First-principles data

- hydroxylated (101) face of α-cristobalite SiO$_{2}$ with 4.9 OH nm⁻² present as single silanols, band of the torsion of OH bonded to Si (one mode per cell) at the reacting site after the step O-SiMe3* + ZrCl4 → O-ZrCl3* + SiMe3Cl (earlier: SiMe3(NMe2) binds at O-H and loses NMe2 as HNMe2), 1.6 nm² cell: DFT (PBEsol) (remark: not checked against measurements; the product may have lower forms) IR intensity per cell with the field normal to the surface 3.8 km/mol
- otherwise hydrogen-terminated Si(110) surface, band of the symmetric Sn-Cl stretch of Cl bonded to Sn (mixed with the motion of the slab's own bonds; 2 modes per cell) at the reacting site after the step SnCl4(g) → SnCl3* + Cl* (at two bonded surface atoms (bare Si and bare Si)), 1.3 nm² cell: DFT (PBEsol) (remark: not checked against measurements; the product may have lower forms; less sure, as it couples to atoms that were held; rough, from few k-points) IR intensity per cell summed over both in-plane directions 31 km/mol
- β-Si3N4(0001) with 6.0 NH2 and 6.0 NH per nm², band of the antisymmetric Ru-C stretch of CH bonded to two C and Ru (mixed with the skeletal bend at CH bonded to two C and Ru; one mode per cell) at the reacting site after the step Ru(chd)(CO)3 → Ru(chd)(CO)2* + CO (chd = 1,3-cyclohexadiene), 1.5 nm² cell: rev-vdW-DF2 (remark: not checked against measurements; the product may have lower forms) IR intensity per cell with the field normal to the surface 0.1 km/mol